Computed values

Crystal  Case  Theory  Remark  Result
Ag + Pt system (two neutral atoms in free space)  lowest-lying state found, measured from the free-atom dissociation limit  scalar-relativistic ωB97M-V  not checked against measurements; lacks spin-orbit coupling, which matters here  interaction energy (1.8 Å apart) 6.491 eV; interaction energy (2 Å apart) 1.093 eV; interaction energy (2.2 Å apart) -1.123 eV; interaction energy (2.4 Å apart) -1.927 eV
Al + Re system (two neutral atoms in free space)  lowest-lying state found, measured from the free-atom dissociation limit  scalar-relativistic Hartree-Fock  not checked against measurements; lacks spin-orbit coupling, which matters here  interaction energy (0.9 Å apart) 184.5 eV; interaction energy (1 Å apart) 119.4 eV; interaction energy (1.1 Å apart) 77.63 eV; interaction energy (1.2 Å apart) 51.27 eV; interaction energy (1.3 Å apart) 34.34 eV; interaction energy (1.4 Å apart) 22.90 eV
Hg + Pb system (two neutral atoms in free space)  lowest-lying state found, measured from the free-atom dissociation limit  scalar-relativistic PBE0  not checked against measurements; lacks spin-orbit coupling, which matters here  interaction energy (2 Å apart) 5.420 eV; interaction energy (2.2 Å apart) 1.859 eV; interaction energy (2.4 Å apart) 0.354 eV; interaction energy (2.6 Å apart) -0.230 eV; interaction energy (2.8 Å apart) -0.406 eV
Cl + Lu system (two neutral atoms in free space)  lowest-lying state found, measured from the free-atom dissociation limit  scalar-relativistic ωB97M-V  not checked against measurements  interaction energy (1.3 Å apart) 35.64 eV; interaction energy (1.4 Å apart) 22.37 eV; interaction energy (1.5 Å apart) 13.23 eV; interaction energy (1.6 Å apart) 6.845 eV; interaction energy (1.8 Å apart) -0.721 eV; interaction energy (2 Å apart) -4.180 eV